Computed values

crystal, symmetry, system, theory, remark, result, experiment
Ba1 I1 P1 Sr1(11-20) surface, R3m, 9.2 Å slab, DFT-PBEsol, -, computed energy gap 1.31 eV, -
Ta2NbSi6, -, "(001) film, about 13 Å thick ({0001} on the underlying hexagonal axes), with W for the outermost Ta", WC, -, computed energy gap 0.00 eV, -
Be2YN2Br, P-6m2, "neutral N vacancy, 24-atom cell", TPSS, doubtful, density of electronic states g(E) within roughly 0.4 eV on either side of the Fermi level 0.266 states/eV per atom, -
O2 Sc2 Se1, I4/mmm, "neutral vacant Se site, 45-site supercell, all Δμ = 0 relative to the elemental phases", DFT-PBE, -, defect formation energy 2.97 eV, -
Ga1 N1(10-10) surface, -, 5.6 Å slab, RPBE+D3, -, ionization potential (IP) 5.54 eV, Ga1 N1 (P63mc): ionisation energy = 7.5 eV (p-type; sum of electron affinity and band gap)
Ir3 O8 Rh1, Cmmm, "neutral Rh antisite on the Ir site (site 2 of 2), supercell of 24 atoms", DFT (LDA), -, density of electronic states g(E) within roughly 0.4 eV on either side of the Fermi level 0.471 states/eV per atom, -
Na3 S4 Se2 Y3, P-1, -, rVV10, doubtful: it includes the strain energy of another functional's geometry, NaYS2–NaYSe2 mixing energy (R-3m endmembers as reference) 5.517 meV/atom, -
Sc7InN8, C2/m, "Hf substituting for Sc (site 4 of 4), 1 in 21", DFT-PBEsol, doubtful: it includes the strain energy of another functional's geometry, substitution energy -0.52 eV, -
Ba1 O6 Sr1 Zr2, I-42m, -, HSEsol, -, computed width of the largest electronic gap close to EF 4.960 eV; computed energy of the lowest unoccupied state relative to the highest occupied state 4.960 eV, -
Ga1 In1 S2, R3m, "isolated sheet, 2 monolayers", PBE+D3(BJ), -, energy of cleavage 0.30 J/m2, -
Sb1 Sc1 Se2 Te1, R3m, -, SCAN, -, directionally averaged hole effective mass (harmonic mean) 0.615 m₀, -
SnGe2S6, C2, -, DFT-PBE, -, E_form -0.22 eV per atom, -